Computed values

SiC [No. 216], P_C at the ISF on the (111) plane, charge +1, relative to its site in the bulk on the polar fault's lower-energy side / r2SCAN (VASP) (remark: not checked against measurements; uncertain by about 0.01 eV from the potential step across the fault) / relative defect energy ΔE at a hexagonal (h) site 0.3 Å from the fault mid-plane towards the anion-polar face 0.151 eV / segregation energy in a hexagonally stacked layer 2.2 Å from the fault centre towards the cation face 0.006 eV / relative defect energy ΔE at a cubic (k) site 2.8 Å from the fault mid-plane towards the anion-polar face 0.236 eV / segregation energy in a cubic-stacked layer 4.7 Å from the fault centre towards the cation face -0.034 eV / segregation energy in a cubic-stacked layer 12.3 Å from the fault centre towards the cation face -0.002 eV
Ge [No. 227], Ar_i at the (111) ESF, charge 0, relative to its lowest site in the bulk / r2SCAN (VASP) (remark: not checked against measurements) / site energy at 0.4 Å from the fault center with 4 Ge neighbors 0.008 eV / site energy at 3.3 Å from the fault center with 6 Ge neighbors -1.454 eV / site energy at 9.4 Å from the fault center with 4 Ge neighbors 0.000 eV
InP [No. 216], Be substituting for In at the (111) coherent twin boundary, a rotation twin, charge -1, relative to its site in the bulk on the polar fault's lower-energy side / PBEsol on rescaled r2SCAN geometries (VASP) (remark: not checked against measurements; uncertain by about 0.005 eV from the potential step across the fault) / relative defect energy ΔE at a hexagonal (h) site 1.3 Å from the fault mid-plane towards the anion-polar face 0.038 eV / segregation energy in a cubic-stacked layer 2.1 Å from the fault centre towards the cation face 0.014 eV / relative defect energy ΔE at a cubic (k) site 4.7 Å from the fault mid-plane towards the anion-polar face 0.002 eV
Ru [No. 194], aluminum impurity atom on the (0001) facet, unreconstructed, with the B step (close-packed, with a triangular microfacet), on the vicinal (01-19) surface with terraces 10.5 Å wide on average, between A and B steps in turn, one Al per 8.1 Å of step, relative to Al in place of a top-layer Ru atom in the terrace's middle / r2SCAN+rVV10 on rescaled PBEsol geometries (remark: not checked against measurements) / substitutional site energy at a step-edge Ru position -0.08 eV / site energy E_site of an impurity substituting for an outermost-layer Ru atom at the bottom of the step 0.71 eV / E_site (solute adatom attached to the step, μ_Ru = E_bulk per atom) 0.47 eV / relative energy of the adatom-on-terrace configuration (additional Ru atom taken at the bulk energy per atom) 1.26 eV